| compound | space group | system | method | remark | result |
|---|---|---|---|---|---|
| nickel metavanadate | Amm2 | N-on-O substitution (2-fold site), N doping level: 16.7% | r2SCAN meta-GGA | - | net spin magnetic moment per cell 3 μB; largest local magnetic moment (spin contribution) 1.755 μB |
| Cs$_2$Sb | Pnma | neutral missing Sb atom (11-fold site), calculated in a cell of 48 atoms | revPBE0 | - | net spin magnetic moment per cell 1 μB |
| PbCdZn$_2$Se$_4$ | I$\bar{4}$ | Li-on-Pb substitution, substituted fraction x = 1/4 | r2SCAN+rVV10 | doubtful | net spin magnetic moment per cell 0.111 μB; largest local magnetic moment (spin contribution) 0.065 μB |
| Ba$_4$NiSbO$_8$ | Cmmm | neutral Ba self-interstitial, calculated in a cell of 28 atoms | DFT (PBEsol) | - | net spin magnetic moment per cell 4 μB; largest local magnetic moment (spin contribution) 1.498 μB |
| Na$_3$Ca$_3$AlP$_4$ | P6$_3$mc | Si-on-P substitution (4-fold site), substituted fraction x = 1/16 | DFT-LDA | doubtful: the moment doesn't fit the electron count, so bands are partly filled on this k-mesh | net spin magnetic moment per cell 0.898 μB; largest local magnetic moment (spin contribution) 0.492 μB |
| Al$_2$NP | P3m1 | neutral missing N atom (site 1 of 2), calculated in a cell of 32 atoms | DFT (PBEsol) | doubtful: the moment doesn't fit the electron count, so bands are partly filled on this k-mesh | net spin magnetic moment per cell 0.556 μB; largest local magnetic moment (spin contribution) 0.025 μB |
| Ti$_2$Cl$_3$I$_3$ | Amm2 | Ru-on-Ti substitution, substituted fraction x = 1/8 | r2SCAN+D3(BJ) | doubtful: the cells may differ in a second way, such as a distortion that only some of them made, so their differences needn't come from the stated change | net spin magnetic moment per cell 2.001 μB; largest local magnetic moment (spin contribution) 1.018 μB |
| CsCO$_3$ | R$\bar{3}$c | neutral missing C atom, calculated in a cell of 40 atoms | B3LYP | doubtful | net spin magnetic moment per cell 6 μB |